How well do first-principles methods describe TbFe2B2 (I4/mmm)?

Lattice constant c. Calculations give 9.151 Å with PBEsol. In the lab it is 9.473 Å (ThCr2Si2 type, 298 K).

Lattice constant a. Calculations give 3.56 Å with PBEsol. Measurements give 3.544 Å (ThCr2Si2 type, 298 K).